DFT results

Within r2SCAN+U, a (001)-oriented surface of CaCoP2O7 [No. 2] (terminated by O over O and CaP) is found to have an offset of occupied surface levels above the VB edge of 0.44 eV and a half the trace of the surface stress tensor (tensile positive) of 0.8 N/m.